First-principles data

1. SnGe2Te3 (space group Cm), -2% biaxial strain in the (100) plane: DFT-PBE volume per atom 29 Å³/atom
2. ilmenite-type magnesium metastannate, at p = 5 GPa: PET-OMat-S (machine-learned potential) volume per atom 11 Å³/atom
3. AuAgHg2 (space group Pmm2): DFT-PBEsol longest Ag–X distance (X = first-shell neighbor) 3.058 Å
4. Ti3NiSi8 (space group Pm-3m): DFT (LDA) density ρ 3.735 g/cm3, nearest-neighbor distance averaged over all atoms 2.318 Å, lattice parameter a 5.747 Å, mean distance d_avg of the 8 nearest atoms from the Ti site 2.587 Å
5. In3GaP4 (space group P-43m), -3.6% axial strain along [110] at fixed cross-section: PET-OMat-S (machine-learned potential) total energy per atom referenced to zero strain 12.19 meV per atom, tension-positive uniaxial stress -4.451 GPa
6. Al7P4As3 (space group R3m), ordering with R3m symmetry, 43% of pairs unlike: PET-OMAD-S (machine-learned potential) enthalpy of formation -0.5 eV atom⁻¹
7. TaWMo2 (space group P2/m), +1% equibiaxial strain in (001): SevenNet-l3i5 (machine-learned potential) volume per atom 17 Å³/atom
8. Ga2NSb (space group P3m1): PET-MAD-S 1.6 (machine-learned potential) volume per atom 18 Å³/atom
9. Sn3Ge3Si4 (space group Imm2), +1.5% biaxial strain in the (001) plane: GFN1-xTB (tight binding) total energy per atom referenced to zero strain 3.099 meV per atom, mean in-plane stress σ_∥ (positive = tensile) 1.298 GPa
10. tetragonal perovskite lead titanium oxide: DFT-r2SCAN (remark: doubtful) CBM effective mass 1.01 mₑ
11. Cu2CdTiS4 (space group I-42m), (110) in-plane biaxial strain of -2.25%, no out-of-plane cell relaxation: PET-MAD-S 1.6 (machine-learned potential) total energy per atom referenced to zero strain 11.26 meV per atom, mean in-plane stress σ_∥ (positive = tensile) -4.252 GPa
12. BiCu3S3 (space group R-3): DFT (LDA) (remark: doubtful) m_h* (harmonic average over directions) 0.965 mₑ
13. NbTaN2 (space group P-6m2), ordering with P-6m2 symmetry, 62% of pairs unlike: DFT-r2SCAN N(E) within ~0.4 eV of E_F 0.079 states/eV per atom, total energy with respect to the P-6m2 configuration with 25% unlike-atom pairs 0.705 meV per atom
14. Cu2MnSiTe4 (space group I-42m), at p = 4 GPa: DFT-PBE magnetization M 0.6 μ_B/atom
15. In2SeS (space group P-3m1), -4.5% equibiaxial strain in (0001): PBE+D3(BJ) softest optical mode frequency at q = 0 (negative if unstable) 15.43 1/cm
16. GaAl2As3 (space group P3m1), with the lattice vectors of GaAl2P3: DFT-PBEsol nearest-neighbor distance averaged over all atoms 2.363 Å, mean distance d_avg of the 4 nearest atoms from the As site 2.365 Å
17. TiTaC2 (space group Pmm2): DFT-PBE enthalpy of formation -0.2 eV atom⁻¹
18. SnBiGaSe4, nanosheet, with the lattice vectors of SnBiSbSe4: DFT-PBE (remark: doubtful) EA 5.4 eV
19. InScSbI (space group P-6m2): DFT-PBE (remark: doubtful: it includes the strain energy of another functional's geometry) enthalpy of formation -0.5 eV atom⁻¹
20. Li2MgSb (space group P4/mmm), on the lattice of Li2MgBi: DFT-PBE nearest-neighbor distance averaged over all atoms 3.108 Å, mean distance d_avg of the 12 nearest atoms from the Sb site 3.108 Å
21. HfTi3O8 (space group P2), +3% biaxial strain in the (001) plane, other dimensions held: DFT-r2SCAN calculated lowest direct band-gap energy E_dir 2.961 eV
22. GeSiO4 (space group F-43m), with the lattice vectors of ZrSiO4: DFT-PBE nearest-neighbor distance averaged over all atoms 1.747 Å, mean distance d_avg of the 4 nearest atoms from the Ge site 1.868 Å
23. Cd4SSeTe2 (space group C2/m): MACE-MPA-0 (machine-learned potential) incompressibility 47 GPa
24. As4S3Se3, sheet: DFT-PBE lattice parameter a 3.685 Å, lattice parameter b 9.502 Å, nearest-neighbor distance averaged over all atoms 2.423 Å, vertical height h between the lowest and highest atoms 5.752 Å, shortest center-to-vertex distance in the S coordination polyhedron 2.266 Å, longest S–X distance (X = first-shell neighbor) 2.547 Å